Computed values

PBEsol+DMFT run on V₂Fe (I4/mmm) finished: largest long-lived d-shell local moment in the paramagnetic state = 0.375 Bohr magnetons, largest instantaneous d-shell magnetic moment = 1.863 Bohr magnetons, effective mass enhancement = 1.488
PBEsol+DMFT run on CaNiPdGeSi (P4/nmm), 1 + 1 superlattice finished: largest long-lived d-shell local moment in the paramagnetic state = 0.039 Bohr magnetons, largest instantaneous d-shell magnetic moment = 0.976 Bohr magnetons, effective mass enhancement = 1.080
PBEsol+DMFT run on Ti₂Si (P4/nmm) finished: largest long-lived d-shell local moment in the paramagnetic state = 0.237 Bohr magnetons, largest instantaneous d-shell magnetic moment = 1.662 Bohr magnetons, effective mass enhancement = 1.251
PBEsol+DMFT run on A15 Nb₃Ge finished: largest long-lived d-shell local moment in the paramagnetic state = 0.159 Bohr magnetons, largest instantaneous d-shell magnetic moment = 1.729 Bohr magnetons, effective mass enhancement = 1.120
PBEsol+DMFT run on Ni3GeTe2, sheet, two layers, turned 180°, Te over Te finished: largest long-lived d-shell local moment in the paramagnetic state = 0.085 Bohr magnetons, largest instantaneous d-shell magnetic moment = 0.990 Bohr magnetons, effective mass enhancement = 1.245
PBEsol+DMFT run on Mn₂Fe₄SnSi (P4/mmm), superlattice with 1/1 periodicity finished: largest long-lived d-shell local moment in the paramagnetic state = 3.063 Bohr magnetons, largest instantaneous d-shell magnetic moment = 3.314 Bohr magnetons
PBEsol+DMFT run on RuC₂ (Pmmn) finished: largest long-lived d-shell local moment in the paramagnetic state = 0.237 Bohr magnetons, largest instantaneous d-shell magnetic moment = 1.602 Bohr magnetons, effective mass enhancement = 1.280
PBEsol+DMFT run on MoWPt₄Co₂ (Amm2), superlattice with 1/1 periodicity finished: largest long-lived d-shell local moment in the paramagnetic state = 0.476 Bohr magnetons, largest instantaneous d-shell magnetic moment = 1.789 Bohr magnetons, effective mass enhancement = 1.418